When the reaction C2H5S* + H2O → C2H6S + OH* at a full inhibitor layer of diethyl sulfide (bound by Et2S → C2H5S* + C2H5*; 2.5 per nm²) on Ru (0001), bare (1.57 nm² periodic slab model) is calculated with optB88-vdW//r2SCAN+rVV10 (remark: r2SCAN+rVV10 missed its lab check on layers' densities and losses; the reference surface relaxed to a lower form), the reaction barrier from the adsorbed state is 0.92 eV, the transition-state energy relative to the separated reactants is 0.59 eV, the reaction energy from the separated reactants to the adsorbed products is 0.51 eV, the overall energy change of reaction from isolated reactants to isolated products is 1.81 eV and the desorption energy E_des of the gas-phase product is 1.30 eV. When the reaction O-H* + GaCl3 → O-GaCl2* + HCl at a full inhibitor layer of (dimethylamino)trimethylsilane (bound by SiMe3(NMe2) + H* → SiC3H9* + C2H7N; 2.5 per nm²) on amorphous HfO2 surface with an OH density of 6.7 nm⁻² (1.19 nm² periodic slab model) is calculated with ωB97M-V//r2SCAN+rVV10 (remark: not checked against measurements; one patch of a glass that a learned potential made), the overall energy change of reaction from isolated reactants to isolated products is -0.62 eV. We ran transition-state theory on r2SCAN+rVV10 on Mo(CO)6 adsorbed on a full inhibitor layer of isopropanol (bound by iPrOH → C3H7O* + ½ H2; 5.0 per nm²) on clean (100) surface of TiN (A = 1.78 nm², P = 10 Pa) (remark: not checked against measurements; its electronic state is in doubt; with estimated vibrations) and found that its lg θeq for molecular adsorption at 250 °C, with no reactions considered is -9.7. We ran transition-state theory on rev-vdW-DF2//r2SCAN+rVV10 on the reaction Ta(NtBu)(NMe2)3 → C10H26N4Ta* + H* (by C-H scission; Ta(NtBu)(NMe2)3 = (tert-butylimido)tris(dimethylamido)tantalum) at a full inhibitor layer of aniline (bound by aniline → C6H6N* + ½ H2; 5.4 per nm²), less one molecule per cell, on Cu (111), bare (A = 1.48 nm², P = 10 Pa) (remark: not checked against measurements; a product has no bond to the surface, and might desorb; assumes that the H is carried off; with estimated vibrations) and found that its log10 of the site-normalized net reaction rate in s⁻¹ at 150 °C, with competing channels neglected is -21.3, its log10 of the site-normalized net reaction rate in s⁻¹ at 250 °C, with competing channels neglected is -18.2 and its log10 of the site-normalized net reaction rate in s⁻¹ at 350 °C, with competing channels neglected is -16.0.